Calculations on LaNi₅As₂ [#71] with r2SCAN meta-GGA yield a bulk modulus of 141 GPa. With r2SCAN meta-GGA, we obtain for TaV₆W₅ [#71] a bulk modulus of 247 GPa. With r2SCAN meta-GGA, we obtain for MoPd4 [I4/m] a bulk modulus of 219 GPa. With r2SCAN meta-GGA, we obtain for SrLa2Co [R-3m] a bulk modulus of 22 GPa. Calculations on Ca2Mg12Pd7 [P-6] with r2SCAN meta-GGA yield a bulk modulus of 64 GPa. Calculations on Nb₅Ga₁₃ [#65] with r2SCAN meta-GGA yield a bulk modulus of 138 GPa. Calculations on Ca₂Pt₂Al [#71] with r2SCAN meta-GGA yield a bulk modulus of 86 GPa. With r2SCAN meta-GGA, we obtain for Sr₃Cu₄Si₄ [#71] a bulk modulus of 74 GPa. Calculations on YRh₂Ge₂ [#139] with r2SCAN meta-GGA yield a bulk modulus of 145 GPa. With r2SCAN meta-GGA, we obtain for Heusler Ni₂ZrIn [#225] a bulk modulus of 154 GPa. Calculations on HfZr₃N [#221] with r2SCAN meta-GGA yield a bulk modulus of 142 GPa. Calculations on Mn3GeC [Cmcm] with r2SCAN meta-GGA yield a bulk modulus of 127 GPa.